Simulation summary

dissociation of adsorbed Rh(cod)(Cp) into adsorbed Rh(cyclo[CCH2CH2CHCHCH2CH2CH])(Cp) and adsorbed H on Rh(211), cod: 1,5-cyclooctadiene by harmonic transition-state theory on optB88-vdW//rev-vdW-DF2 (remark: the same calculation in rev-vdW-DF2 missed its lab check on barriers; an adsorbate's ring lies on the surface, and has nearly left its metal) → log10 of the forward rate constant in s⁻¹ (200 °C) 9.5, log10 of the forward rate constant in s⁻¹ (300 °C) 10.2, log10 of the forward rate constant in s⁻¹ (400 °C) 10.6, log10 of the backward rate constant in s⁻¹ (300 °C, per site at unit coverages) -4.4
GaF3(01-12), fivefold site, reaction Ga* + 3 F* + 2 N2H4(g) → Ga vacancy + GaF3(N2H4)2(g) at a top Ga atom (originally bonded to 5 F), 2.01 nm² slab cell by ωB97M-V//r2SCAN+rVV10 (remark: not checked against measurements) → overall reaction energy per atom removed 1.81 eV
adsorbed CH3CHCH2 on Al-terminated NiAl(100) by r2SCAN+rVV10//rev-vdW-DF2 (remark: the same calculation in rev-vdW-DF2 missed its lab check on binding energies) → harmonic free energy of adsorption at 10 Pa (200 °C) -0.52 eV, harmonic free energy of adsorption at 10 Pa (300 °C) -0.25 eV, harmonic free energy of adsorption at 10 Pa (400 °C) 0.02 eV
ferroelectric LiNbO3 (space group #161), substitutional cadmium impurity at the niobium site by DD-RSH-CAM → distance from the Cd atom to its nearest neighbour, O (charge +3) 2.12 Å, displacement of the Cd atom from the lattice site (charge +3) 0.46 Å, distance from the Cd atom to its nearest neighbour, O (charge +1) 2.13 Å, displacement of the Cd atom from the lattice site (charge +1) 0.30 Å, distance from the Cd atom to its nearest neighbour, O (charge -2) 2.15 Å, displacement of the Cd atom from the lattice site (charge -2) 0.10 Å
a shorted capacitor of wurtzite Al0.86B0.14N (0001) between V-ended VN(111) electrodes, 8 cation planes thick, ordered alloy with zigzag chains of the rarer cation, rock-salt VN strained to fit the film, single domain, at the interface that the polarization points toward by r2SCAN+rVV10 (remark: not checked against measurements; an interface reacted; the film reconstructed here) → areal density of contacts from the film's B to the electrode's V 1.8 per nm², shortest length of contacts from the film's B to the electrode's V 2.83 Å, mean length of contacts from the film's B to the electrode's V 2.83 Å
H interstitial in amorphous In-W-Zn-O (In:W:Zn = 3:1:2) by HSE06 (relaxed in HSE06) (remark: a learned potential made the glass; not checked against measurements; the RPA puts such levels lower in energy; single trapped electrons weren't searched, and may be lower in hybrids) → standard deviation over sites of the transition level (+1/-1) 0.24 eV, standard deviation over sites of the transition level (+1/-1, after any downhill hop at each charge) 0.25 eV, standard deviation over sites of the transition level (+1/-1, counting only the hydride at -1) 0.23 eV
the gas-phase reaction Ru(C2H5)Cp(CO)2 + HOSiH2OSiH2OH → Ru(OSiH2OSiH2OH)Cp(CO)2 + C2H6, path: proton relay through the neighboring OH; second reactant: a molecular model of a pair of neighbouring silanols; surface modeled: silica by PW6B95-D3(BJ)//ωB97X-D3(BJ) (remark: not checked against measurements; DFT didn't confirm the whole path; the direct proton transfer may be lower) → transition-state enthalpy at 298 K (relative to the separated reactants, singlet path, step 1 of 2) 117.1 kJ/mol
amorphous In-Ga-Zn oxide (In:Ga:Zn = 1:3:2), O atom (bonded to 1 In, 1 Ga and 1 Zn; 3.42 Å from the defect) at interstitial H (charge +1; as a hydroxyl; nearest metals Ga at 2.4 Å, In at 2.6 Å, Ga at 2.7 Å, Zn at 2.9 Å and Ga at 3.2 Å) by HSE06 on r2SCAN geometries (remark: such values missed their lab check; a learned potential made the glass) → quadrupole coupling C_Q of ¹⁷O 5.64 MHz
(0001) face of beta-Si3N4 bearing 6.0 NH2 and 6.0 NH species per square nanometre, C atom (in a molecule with no bond to the surface; bonded to 4 C) of intact adsorbed dicobalt hexacarbonyl tert-butylacetylene, coverage 0.67 × 10¹⁴ cm⁻² by r2SCAN+rVV10 → shortest bond length C-C 1.50 Å, longest bond length C-C 1.54 Å, height above the adsorbate-free surface's top heavy atom 3.8 Å
Si, substitutional indium dopant paired with a nickel interstitial, charge 0, spin 1/2, about Cs symmetry, nucleus: In with 4 Si at 2.48 to 2.68 Å and 1 Ni at 2.53 Å, part of the defect, 2.53 Å from the atom with the most spin by HSE06 → net spin on the atom (in its Voronoi cell) 0.103 electrons, net s spin on the atom (in its PAW sphere) 0.003 electrons, net p spin on the atom (in its PAW sphere) 0.107 electrons, net d spin on the atom (in its PAW sphere) 0.001 electrons
RuAl (space group #221), substitutional bismuth impurity at the aluminum site by r2SCAN (remark: not checked against measurements) → solution energy (against bulk Bi and bulk Al) 3.01 eV
interstitial C near the interface of SiO2 on 4H-SiC(1-100), 0.9 Å into the 4H-SiC from interface 1, bonded to 3 C at charge +2, bonded to 3 C + 1 Si at charge -2 by TASK (remark: one site in one model; one charge is only metastable; includes a wider rearrangement of the stack; the defect moves or rebonds away from this site; the same calculation in HSE06 missed its lab check) → transition level above valence band of 4H-SiC (-1/-2) 3.11 eV
amorphous In-Ga-Zn oxide (In:Ga:Zn = 1:4:1), Zn atom (bonded to 4 O; to 5 O without the defect; 2.39 Å from the defect) at an O vacancy (charge +2; the missing O was bonded to 2 Ga and 1 Zn; nearest metals Ga at 2.3 Å, Zn at 2.4 Å, Ga at 2.6 Å, Ga at 3.5 Å and Ga at 3.6 Å) by r2SCAN (remark: not checked against measurements; a learned potential made the glass; without the cell's charged background, about 0.2 eV higher per unit of positive charge; with the core hole its sign may differ) → initial-state Zn 1s binding-energy shift (relative to its element's mean in the defect-free film) 0.23 eV, initial-state Zn 1s binding-energy shift (relative to the same atom without the defect) 0.64 eV
HNMe2 adsorbed on AlN(10-10), with one F on each top Al and one H on each top N, coverage 1.08 per nm², intact by r2SCAN+rVV10 → shortest hydrogen bond (N-H···N, from the surface's H to the acceptor) 1.74 Å, largest change in C-N bond length on adsorption 0.012 Å, largest change in C-H bond length on adsorption -0.011 Å
Ni3Al (space group #221), helium interstitial, ground-state configuration, He adjacent to 6 Ni by r2SCAN (remark: run without spin, though r2SCAN would give the crystal moments) → Bader charge of He -0.13 e, Bader volume of He 3.2 Å³
InGaZnO4 with an amorphous structure, O atom (bonded to 2 In and 2 Zn; 3.70 Å from the defect) at an O vacancy (charge +2; the missing O was bonded to 1 In and 2 Zn; nearest metals Zn at 2.0 Å, In at 2.2 Å, Zn at 2.4 Å, Ga at 2.7 Å and Ga at 2.7 Å) by LAK on r2SCAN geometries (remark: such values missed their lab check; a learned potential made the glass) → quadrupole coupling C_Q of ¹⁷O 3.81 MHz